Computed values

When the PF + Br⁻ channel of DEA to gaseous PFBr is calculated with B2GP-PLYP-D3(BJ)//ωB97X-D3(BJ) (remark: not checked against measurements), the thermochemical threshold energy at 0 K is -0.45 eV.
We ran B2GP-PLYP-D3(BJ)//ωB97X-D3(BJ) on the gas-phase dissociative ionization e⁻ + SiF3(OPh) → SiF2(OPh) + F⁺ + 2 e⁻ (remark: not checked against measurements) and found that its thermochemical threshold energy at 0 K is 24.31 eV.
We ran PBE0-D3(BJ)//ωB97X-D3(BJ) on the gas-phase ion-pair formation e⁻ + ZnCl → Zn⁺ + Cl⁻ + e⁻ (remark: not checked against measurements) and found that its thermochemical threshold energy at 0 K is 8.00 eV.
We ran PBE0-D3(BJ)//ωB97X-D3(BJ) on the electron-induced heterolytic cleavage NiHI → NiI⁺ + H⁻ in the gas phase (remark: not checked against measurements; a ground state's spin is unsure) and found that its thermochemical threshold energy at 0 K is 10.02 eV.
We ran ωB97M-V//ωB97X-D3(BJ) on the gas-phase dissociative electron attachment e⁻ + MoO2Cl(NEtMe) → MoO2Cl + NEtMe⁻ (remark: not checked against measurements) and found that its thermochemical threshold energy at 0 K is 2.97 eV.
When the gas-phase dissociative electron attachment e⁻ + Mo(NtBu)Br2 → MoBr2 + NtBu⁻ is calculated with B2GP-PLYP-D3(BJ)//ωB97X-D3(BJ) (remark: not checked against measurements), the thermochemical threshold energy at 0 K is 5.08 eV.
We ran B2GP-PLYP-D3(BJ)//ωB97X-D3(BJ) on the gas-phase dissociative ionization e⁻ + AlMe2(CF3) → AlMe(CF3) + CH3⁺ + 2 e⁻ (remark: not checked against measurements) and found that its thermochemical threshold energy at 0 K is 13.27 eV.
When the gas-phase dissociative ionization e⁻ + AlCl(NCO) → Al(NCO)⁺ + Cl + 2 e⁻ is calculated with CCSD(T)//ωB97X-D3(BJ) (remark: not checked against measurements), the thermochemical threshold energy at 0 K is 12.15 eV.
When the BF$_{2}$(NH$_{3}$) + F⁻ channel of DEA to gaseous BF$_{3}$(NH$_{3}$) is calculated with B2GP-PLYP-D3(BJ)//ωB97X-D3(BJ) (remark: not checked against measurements), the thermochemical threshold energy at 0 K is 3.97 eV.
When the gas-phase dissociative ionization e⁻ + FeCpCl → FeCp⁺ + Cl + 2 e⁻ is calculated with ωB97M-V//ωB97X-D3(BJ) (remark: not checked against measurements), the thermochemical threshold energy at 0 K is 11.40 eV.
We ran ωB97M-V//ωB97X-D3(BJ) on dissociative ionization of gaseous WF$_{5}$(NH$_{2}$) into WF$_{4}$(NH$_{2}$) + F⁺ + 2 e⁻ by electron impact (remark: not checked against measurements) and found that its thermochemical threshold energy at 0 K is 21.70 eV.
We ran CCSD(T)//ωB97X-D3(BJ) on the gas-phase dissociative ionization e⁻ + Rh(chd) → Rh⁺ + chd + 2 e⁻ (chd: 1,3-cyclohexadiene) (remark: not checked against measurements; a large triples correction; an atom's spin-orbit lowering may be too small) and found that its thermochemical threshold energy at 0 K is 9.56 eV.
We ran r²SCAN-D4//ωB97X-D3(BJ) on the gas-phase dissociative ionization e⁻ + InF3 → InF2⁺ + F + 2 e⁻ (remark: not checked against measurements) and found that its thermochemical threshold energy at 0 K is 13.37 eV.
We ran B2GP-PLYP-D3(BJ)//ωB97X-D3(BJ) on dissociative ionization of gaseous AuCl(N$_{2}$) into Au(N$_{2}$) + Cl⁺ + 2 e⁻ by electron impact (remark: not checked against measurements; a ligand is only loosely held, with no true bond) and found that its thermochemical threshold energy at 0 K is 16.97 eV.
We ran B2GP-PLYP-D3(BJ)//ωB97X-D3(BJ) on the gas-phase dissociative ionization e⁻ + Al(OH)3 → Al(OH)2 + OH⁺ + 2 e⁻ (remark: not checked against measurements) and found that its thermochemical threshold energy at 0 K is 18.42 eV.
We ran B2GP-PLYP-D3(BJ)//ωB97X-D3(BJ) on dissociative ionization of gaseous SiClBr$_{2}$ into SiBr$_{2}$ + Cl⁺ + 2 e⁻ by electron impact (remark: not checked against measurements) and found that its thermochemical threshold energy at 0 K is 15.75 eV.
When the gas-phase dissociative ionization e⁻ + La(vinyl)Cl2 → LaCl2 + C2H3⁺ + 2 e⁻ is calculated with CCSD(T)//ωB97X-D3(BJ) (remark: not checked against measurements), the thermochemical threshold energy at 0 K is 12.07 eV.
When dissociative ionization of gaseous TaCl$_{3}$I into TaCl$_{2}$I + Cl⁺ + 2 e⁻ by electron impact is calculated with B2GP-PLYP-D3(BJ)//ωB97X-D3(BJ) (remark: not checked against measurements; a ground state's spin is unsure), the thermochemical threshold energy at 0 K is 17.41 eV.
When the gas-phase DI channel e⁻ + In(SiCl$_{3}$)Cl$_{2}$ → 2e⁻ + In(SiCl$_{3}$)Cl⁺ + Cl is calculated with ωB97M-V//ωB97X-D3(BJ) (remark: not checked against measurements), the thermochemical threshold energy at 0 K is 10.89 eV.
We ran ωB97M-V//ωB97X-D3(BJ) on the gas-phase dissociative ionization e⁻ + SnH2(OMe)2 → SnH(OMe)2 + H⁺ + 2 e⁻ (remark: not checked against measurements) and found that its thermochemical threshold energy at 0 K is 16.53 eV.
When the gas-phase DI channel e⁻ + (SiH$_{3}$)$_{2}$O → 2e⁻ + SiH$_{2}$(OSiH$_{3}$)⁺ + H is calculated with B2GP-PLYP-D3(BJ)//ωB97X-D3(BJ) (remark: not checked against measurements), the thermochemical threshold energy at 0 K is 10.86 eV.
When the gas-phase ion-pair formation e⁻ + GaCl(OiPr) → GaCl⁻ + OiPr⁺ (rearranged) + e⁻ is calculated with CCSD(T)//ωB97X-D3(BJ) (remark: not checked against measurements), the thermochemical threshold energy at 0 K is 7.09 eV.
We ran B2GP-PLYP-D3(BJ)//ωB97X-D3(BJ) on the gas-phase dissociative ionization e⁻ + InF3(SMe2) → InF3⁺ + Me2S + 2 e⁻ (remark: not checked against measurements) and found that its thermochemical threshold energy at 0 K is 14.53 eV.
When the gas-phase DEA reaction SnH(CF$_{3}$) + e⁻ → Sn(CF$_{3}$)⁻ + H is calculated with r²SCAN-D4//ωB97X-D3(BJ) (remark: not checked against measurements), the thermochemical threshold energy at 0 K is 0.72 eV.